{"compound": "rhombohedral La2FeAlO6", "space_group": "R-3", "method": "PET-OMat-S (machine-learned potential)", "elastic stiffness constant C44 [GPa]": 89.16}
{"compound": "trigonal ordered Sn0.125Ge0.875", "space_group": "P3m1", "method": "vdW-DF2", "average volume per atom [Å^3/atom]": 28.5}